Simulation summary

Crystal; Symmetry; Functional; Enthalpy of formation [eV atom⁻¹]
MnCrO₃; Cc; r2SCAN+U; -2.16